formula  system  method  remark  O 1s BE shift (initial state only) vs. mean O BE of the defect-free film [eV]  initial-state ΔBE(O 1s) vs. the same atom without the defect [eV]
amorphous phase of In-Ga-Zn-O with 2:1:3 cation stoichiometry  O atom (bonded to 1 In, 1 Ga and 2 Zn; 3.03 Å from the defect) at an O vacancy with one H 2.2 Å away (charge -1; as H on metal; the missing O was bonded to 1 Ga and 2 Zn; the metals nearest to the vacant site are In at 1.6 Å, In at 1.8 Å, Ga at 2.5 Å, Zn at 2.6 Å and Zn at 3.2 Å)  r2SCAN  not checked against measurements; a learned potential made the glass; the structure isn't a minimum in HSE06; metals trap two of the electrons, and in HSE06 such forms are almost never as stable as charge +1; includes a lasting rearrangement of the glass; without the cell's charged background, about 0.2 eV higher per unit of positive charge; with the core hole its sign may differ  0.11  -0.28
a-InGaZnO4 cooled at a rate of 3 × 10¹² K/s  O atom (bonded to 1 In and 2 Ga; 2.65 Å from the defect) at interstitial H (charge -1; as H on metal; nearest metals Zn at 1.6 Å, Ga at 1.7 Å, Zn at 3.0 Å, Ga at 3.2 Å and In at 3.3 Å)  r2SCAN  not checked against measurements; a learned potential made the glass; usually not the lowest form at this charge; without the cell's charged background, about 0.2 eV higher per unit of positive charge; with the core hole its sign may differ  0.08  0.02
amorphous Ga-Zn-O with Ga:Zn = 1:5  O atom (bonded to 1 Ga and 3 Zn; 3.87 Å from the defect) at an O vacancy (charge +2; the missing O was bonded to 4 Zn; nearest metals Zn at 1.9 Å, Zn at 2.0 Å, Zn at 2.3 Å, Zn at 2.4 Å and Ga at 2.9 Å)  r2SCAN  not checked against measurements; a learned potential made the glass; without the cell's charged background, about 0.2 eV higher per unit of positive charge; with the core hole its sign may differ  0.36  0.10
amorphous phase of In-Ga-Zn-O with 1:1:2 cation stoichiometry  O atom (bonded to 3 In and 1 Zn; 3.98 Å from the defect) at interstitial H (charge +1; as a hydroxyl; nearest metals Zn at 2.4 Å, Zn at 2.6 Å, Zn at 2.8 Å, Ga at 2.9 Å and In at 3.0 Å)  r2SCAN  not checked against measurements; a learned potential made the glass; includes a lasting rearrangement of the glass; without the cell's charged background, about 0.2 eV higher per unit of positive charge; with the core hole its sign may differ  -0.15  0.19
amorphous phase of In-Ga-Zn-O with 1:4:1 cation stoichiometry  O atom (bonded to 2 Ga and 1 Zn; 3.97 Å from the defect) at an O vacancy (charge 0; the missing O was bonded to 3 Ga; nearest metals Ga at 1.4 Å, Ga at 1.7 Å, Ga at 2.4 Å, Ga at 3.5 Å and In at 3.6 Å)  r2SCAN  not checked against measurements; a learned potential made the glass; with the core hole its sign may differ  0.13  0.10
amorphous In-Ga oxide (In:Ga = 2:1)  O atom (bonded to 2 In and 1 Ga; 1.75 Å from the defect) at interstitial H (charge -1; as a hydroxyl; nearest metals In at 2.5 Å, In at 2.7 Å, In at 2.7 Å, In at 2.7 Å and In at 2.8 Å)  r2SCAN  not checked against measurements; a learned potential made the glass; metals trap two of the electrons, and in HSE06 such forms are almost never as stable as charge +1; includes a lasting rearrangement of the glass; without the cell's charged background, about 0.2 eV higher per unit of positive charge; with the core hole its sign may differ  0.03  0.23
Ga2O3 (amorphous)  O atom (bonded to 3 Ga; 3.90 Å from the defect) at interstitial H (charge -1; as H on metal; nearest metals Ga at 1.5 Å, Ga at 2.2 Å, Ga at 2.7 Å, Ga at 2.8 Å and Ga at 2.9 Å)  r2SCAN  not checked against measurements; a learned potential made the glass; usually not the lowest form at this charge; without the cell's charged background, about 0.2 eV higher per unit of positive charge; with the core hole its sign may differ  -0.14  -0.13
amorphous In-Ga-O with In:Ga = 1:5  O atom (bonded to 1 In and 2 Ga; 3.82 Å from the defect) at interstitial H (charge -1; as H on metal; nearest metals Ga at 1.6 Å, In at 2.0 Å, In at 3.3 Å, Ga at 3.4 Å and Ga at 3.5 Å)  r2SCAN  not checked against measurements; a learned potential made the glass; usually not the lowest form at this charge; without the cell's charged background, about 0.2 eV higher per unit of positive charge; with the core hole its sign may differ  -0.81  0.05
amorphous phase of In-Ga-Zn-O with 5:1:6 cation stoichiometry  O atom (bonded to 4 In; 3.36 Å from the defect) at an O vacancy (charge +2; the missing O was bonded to 1 In and 3 Zn; nearest metals Zn at 2.2 Å, In at 2.3 Å, Zn at 2.3 Å, Zn at 2.9 Å and Zn at 3.7 Å)  r2SCAN  not checked against measurements; a learned potential made the glass; includes a lasting rearrangement of the glass; without the cell's charged background, about 0.2 eV higher per unit of positive charge; with the core hole its sign may differ  0.66  0.24
amorphous phase of In-Ga-Zn-O with 4:1:1 cation stoichiometry  O atom (neighbours Zn at 1.97 Å (which has 5 O), Ga at 1.97 Å (4 O), In at 2.19 Å (3 O), In at 2.22 Å (6 O); 3.6 Å from the defect) at an O vacancy (charge 0; the missing O was bonded to 3 In; nearest metals In at 1.5 Å, In at 2.3 Å, In at 2.8 Å, In at 3.8 Å and In at 3.9 Å)  r2SCAN  not checked against measurements; a learned potential made the glass; includes a lasting rearrangement of the glass; with the core hole its sign may differ  0.00  0.56
amorphous In-Zn-O with In:Zn = 2:1  O atom (bonded to 4 In; 2.70 Å from the defect) at an O vacancy holding one H (charge -1; as H on metal; the missing O was bonded to 3 In and 1 Zn; nearest metals In at 1.8 Å, In at 2.3 Å, Zn at 2.7 Å, In at 3.7 Å and In at 3.8 Å)  r2SCAN  not checked against measurements; a learned potential made the glass; it may ionize in a larger cell; metals trap two of the electrons, and in HSE06 such forms are almost never as stable as charge +1; without the cell's charged background, about 0.2 eV higher per unit of positive charge; with the core hole its sign may differ  0.17  0.23
amorphous In-Ga-O with In:Ga = 1:1  O atom (bonded to 3 In and 1 Ga; 2.18 Å from the defect) at an O vacancy (charge +2; the missing O was bonded to 3 In and 1 Ga; nearest metals In at 2.0 Å, In at 2.1 Å, Ga at 2.3 Å, In at 2.5 Å and Ga at 3.3 Å)  r2SCAN  not checked against measurements; a learned potential made the glass; without the cell's charged background, about 0.2 eV higher per unit of positive charge; with the core hole its sign may differ  0.31  0.69
amorphous In-Zn oxide (In:Zn = 1:3)  O atom (neighbours Zn at 1.91 Å (which has 4 O), Zn at 1.93 Å (4 O), Zn at 1.93 Å (4 O), Zn at 2.46 Å (5 O); 3.02 Å from the defect) at interstitial H (charge -1; as H on metal; nearest metals Zn at 1.6 Å, Zn at 1.7 Å, Zn at 2.8 Å, Zn at 3.1 Å and Zn at 3.2 Å)  r2SCAN  not checked against measurements; a learned potential made the glass; usually not the lowest form at this charge; includes a lasting rearrangement of the glass; without the cell's charged background, about 0.2 eV higher per unit of positive charge; with the core hole its sign may differ  -0.27  -0.83
amorphous phase of In-Ga-Zn-O with 3:2:1 cation stoichiometry  O atom (bonded to 3 In and 1 Ga; 3.44 Å from the defect) at interstitial H (charge +1; as a hydroxyl; nearest metals Zn at 2.4 Å, In at 2.6 Å, Zn at 2.8 Å, Ga at 3.2 Å and Ga at 3.4 Å)  r2SCAN  not checked against measurements; a learned potential made the glass; without the cell's charged background, about 0.2 eV higher per unit of positive charge; with the core hole its sign may differ  0.50  -0.04
amorphous phase of In-Ga-Zn-O with 1:2:1 cation stoichiometry  O atom (bonded to 3 Ga; 3.64 Å from the defect) at an O vacancy (charge +2; the missing O was bonded to 1 In and 2 Zn; nearest metals Zn at 2.0 Å, In at 2.0 Å, Zn at 2.1 Å, Ga at 3.5 Å and In at 3.7 Å)  r2SCAN  not checked against measurements; a learned potential made the glass; includes a lasting rearrangement of the glass; without the cell's charged background, about 0.2 eV higher per unit of positive charge; with the core hole its sign may differ  0.28  0.19
amorphous In-Ga oxide (In:Ga = 1:2)  O atom (neighbours Ga at 1.81 Å (which has 4 O), Ga at 1.85 Å (4 O), In at 2.15 Å (6 O); 3.62 Å from the defect) at an O vacancy with one H 2.7 Å away (charge -1; as H on metal; the missing O was bonded to 1 In and 2 Ga; the metals nearest to the vacant site are Ga at 0.8 Å, In at 2.3 Å, Ga at 2.8 Å, Ga at 3.2 Å and Ga at 3.5 Å)  r2SCAN  not checked against measurements; a learned potential made the glass; metals trap two of the electrons, and in HSE06 such forms are almost never as stable as charge +1; without the cell's charged background, about 0.2 eV higher per unit of positive charge; with the core hole its sign may differ  -0.48  -1.06
amorphous Ga-Zn oxide (Ga:Zn = 1:2)  O atom (bonded to 1 Ga and 2 Zn; 3.23 Å from the defect) at interstitial H (charge +1; as a hydroxyl; nearest metals Zn at 2.5 Å, Ga at 2.5 Å, Zn at 2.6 Å, Zn at 2.9 Å and Zn at 3.1 Å)  r2SCAN  not checked against measurements; a learned potential made the glass; without the cell's charged background, about 0.2 eV higher per unit of positive charge; with the core hole its sign may differ  -0.47  0.16
amorphous In-Zn-O with In:Zn = 5:1  O atom (bonded to 4 In; 2.73 Å from the defect) at an O vacancy (charge +2; the missing O was bonded to 4 In; nearest metals In at 2.4 Å, In at 2.4 Å, In at 2.5 Å, In at 2.6 Å and Zn at 3.7 Å)  r2SCAN  not checked against measurements; a learned potential made the glass; without the cell's charged background, about 0.2 eV higher per unit of positive charge; with the core hole its sign may differ  0.41  0.40
amorphous In-Zn-O with In:Zn = 1:2  O atom (bonded to 1 In and 3 Zn; 2.70 Å from the defect) at an O vacancy with one H 3.9 Å away (charge -1; as H on metal; the missing O was bonded to 1 In and 3 Zn; the metals nearest to the vacant site are In at 1.7 Å, Zn at 1.8 Å, In at 2.4 Å, In at 2.5 Å and Zn at 3.2 Å)  r2SCAN  not checked against measurements; a learned potential made the glass; it may ionize in a larger cell; metals trap two of the electrons, and in HSE06 such forms are almost never as stable as charge +1; includes a lasting rearrangement of the glass; without the cell's charged background, about 0.2 eV higher per unit of positive charge; with the core hole its sign may differ  -0.03  -0.29
amorphous Ga-Zn oxide (Ga:Zn = 5:1)  O atom (bonded to 2 Ga and 2 Zn; 2.60 Å from the defect) at an O vacancy with one H 3.9 Å away (charge +1; as H on metal; the missing O was bonded to 3 Ga; the metals nearest to the vacant site are Ga at 1.8 Å, Ga at 2.1 Å, Ga at 2.4 Å, Ga at 2.9 Å and Ga at 3.2 Å)  r2SCAN  not checked against measurements; a learned potential made the glass; without the cell's charged background, about 0.2 eV higher per unit of positive charge; with the core hole its sign may differ  0.78  0.38
amorphous phase of In-Ga-Zn-O with 2:1:1 cation stoichiometry  O atom (bonded to 3 In and 1 Zn; to 3 In without the defect; 2.57 Å from the defect) at an O vacancy with one H 2.6 Å away (charge -1; as H on metal; the missing O was bonded to 1 In, 1 Ga and 2 Zn; the metals nearest to the vacant site are Ga at 1.6 Å, In at 1.7 Å, Zn at 2.2 Å, Zn at 2.3 Å and Zn at 3.6 Å)  r2SCAN  not checked against measurements; a learned potential made the glass; metals trap two of the electrons, and in HSE06 such forms are almost never as stable as charge +1; without the cell's charged background, about 0.2 eV higher per unit of positive charge; with the core hole its sign may differ  -0.22  0.12
amorphous In-Zn-O with In:Zn = 1:5  O atom (bonded to 3 In; 3.70 Å from the defect) at two interstitial H from a split H2 (charge 0; as one H on metal and a hydroxyl; the metals nearest to either H are Zn at 1.6 Å, Zn at 2.4 Å, Zn at 2.5 Å, In at 2.6 Å and In at 2.7 Å)  r2SCAN  not checked against measurements; a learned potential made the glass; includes a lasting rearrangement of the glass; with the core hole its sign may differ  0.21  -0.11
amorphous Ga-Zn-O with Ga:Zn = 1:1  O atom (bonded to 2 Ga and 1 Zn; 3.33 Å from the defect) at an O vacancy holding two H (charge +2; as one H on metal and a hydroxyl; the missing O was bonded to 2 Ga and 1 Zn; nearest metals Ga at 1.5 Å, Zn at 2.4 Å, Ga at 2.5 Å, Zn at 3.1 Å and Zn at 3.3 Å)  r2SCAN  not checked against measurements; a learned potential made the glass; without the cell's charged background, about 0.2 eV higher per unit of positive charge; with the core hole its sign may differ  -0.52  0.18
amorphous phase of In-Ga-Zn-O with 1:1:4 cation stoichiometry  O atom (bonded to 1 In and 3 Zn; 2.95 Å from the defect) at an O vacancy holding one H (charge -1; as H on metal; the missing O was bonded to 1 Ga and 2 Zn; nearest metals Ga at 1.6 Å, Zn at 1.7 Å, Zn at 2.3 Å, Zn at 3.1 Å and Zn at 3.2 Å)  r2SCAN  not checked against measurements; a learned potential made the glass; metals trap two of the electrons, and in HSE06 such forms are almost never as stable as charge +1; without the cell's charged background, about 0.2 eV higher per unit of positive charge; with the core hole its sign may differ  0.28  -0.01